DFT results

- the gas-phase dissociative electron attachment e⁻ + YCl3(SMe2) → YCl2(SMe2) + Cl⁻: ωB97M-V//ωB97X-D3(BJ) (remark: not checked against measurements) thermodynamic threshold energy at 0 K 2.20 eV
- Pt in Fm-3m, Co on Pt's site at the intrinsic stacking fault on (111): RPBE on r2SCAN geometries (remark: not checked against measurements) E$_{seg}$ at the site nearest the fault plane, negative for binding 0.064 eV, segregation energy at the lowest-energy site near the fault (negative = bound) -0.023 eV
- [Ga(NH$_2$OH)(H$_2$O)$_5$]3+ (solvent: water), octahedral, singlet, ligand bound by 1 O on N, protonated at amine N; ligand, in any protonation state: hydroxylamine: B3LYP-D4/C-PCM with no outer waters largest harmonic vibrational wave number ν̃ 3785 cm-1
- ($\bar{1}$11)-oriented monoclinic ZrO$_2$ after surface hydroxylation (4.5 × 10¹⁴ OH/cm² in bridging sites), surface Zr atom (bonded to 6 O; 1.3 Å below the adsorbate-free surface's top heavy atom) beside reacted Cl2 (split into Cl (on Zr) and ClHO (with OH from the slab, on Zr)), θ = 0.75 nm⁻²: r2SCAN ΔSCF on r2SCAN+rVV10 geometries (remark: its lab check passed, but had no case like this; its calibration, in a metal, may not carry over; other products may be lower; less sure for a transition metal in a compound) Zr 3d5/2 binding energy (referenced to the vacuum level of the adsorbate-free surface, calibrated to one measured line) 186.48 eV
- Ti in P6$_3$/mmc, H interstitial ($\mathrm{H_{i}}$), additional low-lying site, H in 4-fold Ti coordination, offset by 1.76 Å from the nearest unrelaxed Ti position: r2SCAN minimum H-Ti distance 1.84 angstrom
- HfSiO4 in I41/amd, N on O's site, charge +2, spin 1/2, about C1 symmetry, nucleus: O with 1 Si at 1.60 Å and 2 Hf at 2.14 to 2.31 Å, 2.8 Å from the atom with the most spin: r2SCAN on HSE06 geometries (remark: a lower, rearranged state exists; in a test radical the isotropic part was over 25% off the all-electron value) isotropic hyperfine parameter a for ¹⁷O -4.90 MHz, ¹⁷O axial hyperfine parameter b with A∥ = a + 2b -5.57 MHz
- gas-phase dissociative electron attachment e⁻ + Sn(NEtMe) → Sn + NEtMe⁻: CCSD(T)//ωB97X-D3(BJ) (remark: not checked against measurements; an atom's spin-orbit lowering may be too small) thermodynamic threshold energy at 0 K 1.93 eV
- the reaction Rh(EtCp)(CO)2(g) + 37/2 O3(g) → Rh(s) + 7 CO2(g) + 2 CO(g) + 37/2 O2(g) + 9/2 H2O(g): optB88-vdW//rev-vdW-DF2 (remark: this method missed its lab check, putting depositions too far uphill) reaction energy from total electronic energies -62.03 eV, Gibbs reaction energy at 200 °C, all gases at 1 bar each -70.40 eV, Gibbs reaction energy at 300 °C, all gases at 1 bar each -72.18 eV, Gibbs reaction energy at 400 °C, all gases at 1 bar each -73.93 eV
- a 5-layer stack of MoS2 in AbA BcB CaC AbA CaC stacking, sites lettered from the bottom, anions in capitals: LDA (remark: not checked against measurements) lattice constant (fixed at the monolayer value) 3.120 angstrom, electrostatic potential offset between vacuum plateaus (top minus bottom) -165.0 mV, vertical 2D polarization (up is positive) -1.461 pC/m
- Gd-substituted Ga$_{0.75}$Sc$_{0.25}$N in the zinc blende structure, with a Gd cation site fraction of 8.33%, 0 GPa, Ga$_{32}$Sc$_{12}$Gd$_4$N$_{48}$ quasirandom supercell, single configuration: r2SCAN+rVV10 volume per cation 25.14 Å³
- AlMe2Cl adsorbed on hydroxylated α-Al2O3(1-102), with 4.1 terminal OH and 4.1 bridging OH per nm², molecularly adsorbed at 0.82 per nm²: RPBE-D3//r2SCAN+rVV10 (remark: not checked against measurements; counts from the monomer, though the vapour can be largely dimers) E$_{slab}$+ads − E$_{slab}$ − E$_{ads}$,free -2.04 eV
- HF(a) → F(a) + H(a) dissociation step on the Si/Ti-terminated Ti$_5$Si$_3$(0001) facet: harmonic transition-state theory on RPBE//rev-vdW-DF2 (remark: the program warned about an electronic state) base-10 logarithm of the forward reaction rate constant in s⁻¹ at 200 °C 13.0, base-10 logarithm of the forward reaction rate constant in s⁻¹ at 300 °C 12.9, base-10 logarithm of the forward reaction rate constant in s⁻¹ at 400 °C 12.9, log10 of the reaction probability per gas-surface collision at 300 °C -0.2
- AlTi in P4/mmm, H at a vacancy trap on the Ti sublattice, H with 3 Ti and 2 Al neighbors: r2SCAN+rVV10 on rescaled r2SCAN geometries (remark: not checked against measurements; run without spin, though r2SCAN would give the crystal moments) binding energy of interstitial hydrogen to the vacancy excluding ZPE (positive for attraction) 0.23 eV, H–vacancy binding energy (relative to interstitial H, positive for attraction, with r2SCAN ZPE correction) 0.22 eV
- R3m phase of InGaZnO$_4$ with titanium impurities occupying 6.25% of the gallium lattice sites (7.7×10²⁰ per cm³), ordered uncharged dopants in a crystal with separate gallium and zinc layers, r2SCAN-optimized lattice of the undoped material, spin-orbit effects ignored: r2SCAN (remark: not checked against measurements) electron–dopant scattering potential (rms matrix element × cell volume) for states 0.60 Å⁻¹ apart and 1.09 eV from the band edge 69 eV Å³
- reaction AlH$_3$* + NiCl$_2$* → AlH$_3$Cl* + NiCl* on the Al/Ni-terminated NiAl(110) surface: rev-vdW-DF2 (remark: the saddle has no imaginary mode on a rigid slab; close to its periodic image, so may depend on the cell's size; the saddle is only one stage's, and another may be higher; DFT didn't follow the whole path) d$_{TS}$(Ni-Cl), breaking bond 2.16 angstrom, Al-Cl separation at the saddle point for the nascent bond 3.28 angstrom, transition-state net Bader charge of the adsorbate -0.75 e, ZPE correction to E$_a$,fwd -0.05 eV
- CH3O adsorbed on Ni/Si-terminated NiSi(010) (axes b < a < c): r2SCAN+rVV10//rev-vdW-DF2 (remark: the same calculation in rev-vdW-DF2 missed its lab check) E$_{form}$ (ref. CH$_4$(g), H$_2$O(g), H$_2$(g)) -0.25 eV
- otherwise unpassivated GaN(10$\bar{1}$0) surface, reaction NH3(g) + CH3* → NH2* + CH4(g) (exchange with a surface group; the molecule's H atom bonds to the surface group's C atom, and the rest of the molecule stays on the surface) at a surface Al atom next to N, H adsorbed on a neighbouring N atom, 1.32 nm² slab cell: transition-state theory on ωB97M-V//r2SCAN+rVV10 (remark: not checked against measurements) log₁₀ of the rate of crossing the barrier from the gas, per free site, in s⁻¹, at p = 1 Torr and T = 700 °C 2.7, log₁₀ of the rate of crossing the barrier from the gas, per free site, in s⁻¹, at p = 1 Torr and T = 900 °C 2.6, log₁₀ of the rate of crossing the barrier from the gas, per free site, in s⁻¹, at p = 1 Torr and T = 1100 °C 2.5, log10 of the surface reaction rate constant in s⁻¹, starting from the adsorbed state, at 700 °C 6.0, log10 of the surface reaction rate constant in s⁻¹, starting from the adsorbed state, at 900 °C 7.2, log10 of the surface reaction rate constant in s⁻¹, starting from the adsorbed state, at 1100 °C 8.1
- aqueous Ga-O scission with OH⁻ as the etching species (Ga(OH)F(H$_2$O)-OGa(OH)$_2$(H$_2$O) cluster for Ga$_2$O$_3$), 1 M etchant, +3 explicit H2O, hydrolytic cleavage: ωB97M-V/SMD//B3LYP-D4 (remark: this method missed its lab check; includes the metal's uptake of water; the metal may hold too few waters; forms with a further bridge, which can be much lower, were left out) relative electronic energy of the pre-reactive complex (separated reactants set to zero) -152.2 kJ mol⁻¹, electronic energy of the Ga–O bond-breaking TS with respect to the isolated reactants -129.9 kJ mol⁻¹, E$_{el}$(product complex) − E$_{el}$(separated reactants) -137.5 kJ mol⁻¹
- (Mg, Ta)-codoped w-GaN with Mg on 4.17% and Ta on 2.08% of cation sites, 0 GPa, Ga$_{45}$Mg$_2$TaN$_{48}$ quasirandom supercell, single configuration: r2SCAN+rVV10 effective coordination number (ECN) of Ga 4.0, mean bond distance of Ga to its bonded neighbours 1.945 angstrom, effective coordination number (ECN) of Mg 4.0, mean bond distance of Mg to its bonded neighbours 2.039 angstrom, effective coordination number (ECN) of Ta 4.0, mean bond distance of Ta to its bonded neighbours 1.946 angstrom
- N dopant at the O site of amorphous In-Ga-O with cation ratio In:Ga = 1:2, threefold O site in the pristine host, with Ga at 1.83 Å and In at 2.06 and 2.15 Å: r2SCAN (remark: a learned potential made the glass; not checked against measurements, and a related check on crystals missed; a single hole may be bound too weakly; one site in one model) trap depth E$_c$ − E$_t$ (+1/0) 0.25 eV, trap depth E$_c$ − E$_t$ (0/-1) 1.20 eV, trap level E$_t$ − E$_v$ (+1/0) 1.58 eV, trap level E$_t$ − E$_v$ (0/-1) 0.63 eV
- gaseous GeMeBr3⁻, doublet, anion of: tribromo(methyl)germane: ωB97X-D3(BJ) widest Br–Ge–C angle 100 °
- the reaction CHNH2* → CHNH* + H* on Ru(0001): harmonic transition-state theory on r2SCAN+rVV10//rev-vdW-DF2 (remark: the same calculation in rev-vdW-DF2 missed its lab check on barriers) base-10 logarithm of the forward reaction rate constant in s⁻¹ at 200 °C 3.9, base-10 logarithm of the forward reaction rate constant in s⁻¹ at 300 °C 5.6, base-10 logarithm of the forward reaction rate constant in s⁻¹ at 400 °C 6.8, common logarithm of the rate constant of the back reaction in s⁻¹ per site, at 300 °C and unit coverages -0.5
- hydroxylated β-Ga$_2$O$_3$(010) with 5.8 terminal and 5.8 bridging OH/nm², reaction O-H* + Si2Cl6 → O-Si(SiCl3)Cl2* + HCl (first ligand exchange; SiCl3 = trichlorosilyl), cell cross-section 1.37 nm² parallel to the surface: HSE06-D3(BJ)//r2SCAN+rVV10 (remark: not checked against measurements) adsorption energy before reaction (negative if bound) -0.99 eV, net reaction energy including product desorption, from separated reactants to separated products -0.98 eV, energy of the adsorbed products relative to the separated reactants, before desorption -1.29 eV, energy needed to release the adsorbed product into the gas phase 0.31 eV
- (2 3 1) fault in CsCl-type IrAl whose displacement vector moved from the antiphase value 1/2[1 $\bar{1}$ 1] to roughly [0.28 -0.32 0.39]: r2SCAN (remark: not checked against measurements; it slid to another displacement vector as it relaxed) anti-phase boundary energy (APBE) 0.951 J/m²